Calculated properties

compound	space group	functional	result
KPrSiSe4	P21	r²SCAN+rVV10	rms displacement along one axis at 0 K (K) 0.071 Å; rms displacement along one axis at 0 K (Pr) 0.039 Å; rms displacement along one axis at 0 K (Si) 0.049 Å; rms displacement along one axis at 0 K (Se) 0.047 Å
Ba2CuO2Cl	R-3m	r2SCAN meta-GGA	energy above hull 0.0 meV/atom; cohesive energy 4.85 eV/atom; density 4.48 g/cm³
RbLiSO4	P21/c	r2SCAN meta-GGA	highest polar longitudinal frequency 1217 cm-1
stibioclaudetite (SbAsO3)	P2_1/c	r²SCAN+rVV10	isochoric specific heat at 298 K 0.396 J/(g K)